Simulation summary

Mg-decorated Σ5 (210)[001] symmetric tilt GB in face-centred cubic Rh (1.24 solute atoms per nm²) was studied in r2SCAN (remark: this method missed its lab check), where its E_seg at the most stable site (reference: most stable site in bulk Rh, negative = bound) equals -0.43 eV.